Q: What does LDA give for a two-dimensional structure of TiS₃ (P2₁/m) (3L)?
A: The VBM depth below vacuum is 5.5 eV.